| crystal | space group | system | method | remark | surface energy [J m-2] |
|---|---|---|---|---|---|
| Ta-Cu compound TaCu | R-3m | (10-10)-oriented surface, 4.8 Å slab | PBE | doubtful: it includes the strain energy of another functional's geometry | 1.90 |
| ordered Ga0.6Al0.4As | R3m | (11-20)-oriented surface, 6.1 Å slab | PBE | - | 0.66 |
| ordered Cd0.5Hg0.5S | P3m1 | (11-20)-oriented surface, 4.2 Å slab | MACE-MPA-0 (machine-learned potential) | - | 0.17 |
| ordered Hg0.2Mg0.8Te | I-4 | (100)-oriented surface, 5.1 Å slab | SevenNet-0 (machine-learned potential) | - | 0.38 |